Ar at the Mo Σ3 (112) symmetric tilt GB with [1-10] tilt axis (bcc), 0.73 nm² per solute atom
functional: PBEsol
remark: the same calculation in r2SCAN missed its lab check
lowest segregation energy, referenced to a substitutional site in bulk Mo (negative values favour segregation): -0.54 eV